Formula, Space group, System, Method, Remark, Conduction-band effective mass [mₑ]
NiMg3O4, "Cmmm, #65", -, r2SCAN, -, 1.44
ordered MgTe0.5S0.5, "Cm, #8", -, TASK, -, 0.40
IrPS3Se, "C2/m, #12", -, rev-vdW-DF2, doubtful, 0.50
AgP3O8, "C2/m, #12", -, PBEsol, -, 0.56
SnPbZn2Rb4, "Amm2, #38", -, LDA, -, 0.21
Ge3Cl8, "P21/c, #14", -, r2SCAN, -, 1.34
LuYCl5F, "I4mm, #107", -, r2SCAN, -, 0.69
AcCuF6, R-3m, -, r2SCAN, -, 1.39
SbTeCl, P3m1, -, LDA (VWN), -, 0.16
α-PbO2-type GeO2, Pbcn, -, PBEsol, -, 0.22
Bi2BaO6, "P-31m, #162", -, r2SCAN, -, 0.46
ordered Cs0.5K0.5S, "P-62m, #189", -, TPSS, -, 0.57
TaBa2RbO5, "Immm, #71", -, LDA, doubtful, 1.14
CaOCl, "C2/m, #12", "sheet, 2 layers", rVV10, doubtful, 0.86
Cd2SiGeO6, "R3, #146", -, r2SCAN, -, 0.26
Zn3BeTeS3, "R3m, #160", -, r2SCAN, -, 0.27